Q: What does r²SCAN+rVV10 give for Ta substituting for Zr in Sr2ZrPbO6 (P21/c) (1 in 4) (remark: doubtful: it includes the strain energy of another functional's geometry)?
A: The substitution energy is 1.2 eV.

Q: What does DFT-HSE06 give for a neutral missing H atom (VH) (10-fold site) in a sheet of LuH2Br (32-atom cell)?
A: The work function is 3.9 eV.

Task: estimate the DFT-PBEsol result for tetragonal Nd2Fe2O3Se2 (I4/mmm, #139).
Answer: volume 15 Å³ per atom

Q: What does r²SCAN+rVV10 give for a cubic NiBi2(110) slab (Pa-3, #205) (9.2 Å film)?
A: The density of states within about 0.4 eV of the Fermi level is 0.556 states/eV per atom.

Task: estimate the GAM result for a neutral H interstitial in La3SbO7 (Cmcm) (44-atom cell, from the pure elements) (remark: doubtful: it includes the strain energy of another functional's geometry).
Answer: defect formation energy 1.6 eV

Task: estimate the DFT-PBEsol result for a tetragonal Na3CrO4(100) slab (I-42m, #121) (10.0 Å film).
Answer: density of states within about 0.2 eV of the Fermi level 0.576 states/eV per atom, spin polarisation near the Fermi level 99.92 % and largest spin moment on one atom 1.064 μB

Q: What does PET-OMat-S (machine-learned potential) give for a neutral Mg-on-Au antisite in MgSc2Au (P4/mmm) (32-atom cell, from the pure elements)?
A: The defect formation energy is 1.7 eV.

Task: estimate the r²SCAN+D3(BJ)-ATM result for Mo substituting for Si in Ba3SiO5 (I4/mcm) (1 in 4) (remark: doubtful: differences from other cells or methods may come from unequal k-meshes, smearings or other settings).
Answer: largest spin moment on one atom 0.963 μB

Q: What does DFT-PBEsol give for the (110) surface of MnGaB (Cmmm) (5.5 Å film)?
A: The work function is 4.6 eV.

Task: estimate the DFT-PBEsol result for the (100) surface of In4GaAs4Sb (Imm2) (8.6 Å film).
Answer: surface energy 0.5 J/m²

Task: estimate the HSE12 result for tetragonal MgHgSe2 (I-42d, #122).
Answer: calculated smallest direct gap 1.919 eV

Q: What does OFR2 give for a neutral O interstitial defect (O_i) in monoclinic Fr2Na3Br5 (C2/m, #12) (30-atom cell) (remark: doubtful: differences from other cells or methods may come from unequal k-meshes, smearings or other settings)?
A: The largest spin moment on one atom is 1.237 μB.

Task: estimate the DFT (LDA) result for Y substituting for Ca in Ca2IrSn8 (P4/mmm) (1 in 8) (remark: doubtful: it includes the strain energy of another functional's geometry).
Answer: substitution energy -0.1 eV

Q: What does DFT-r2SCAN give for the (010) surface of Ti3Ir2CuGaAl2 (Amm2) (18.6 Å film)?
A: The work function is 4.4 eV.

Task: estimate the DD-RSH-CAM result for a neutral missing Zn atom (VZn) (site 1 of 3) in rhombohedral Zn3Al2O6 (R3m, #160) (44-atom cell) (remark: doubtful).
Answer: calculated widest gap near the Fermi level 2.880 eV

Task: estimate the DFT-PBEsol result for a neutral missing S atom (VS) (4-fold site) in orthorhombic U2PdS4 (Fdd2, #43) (28-atom cell, from the pure elements).
Answer: defect formation energy 3.7 eV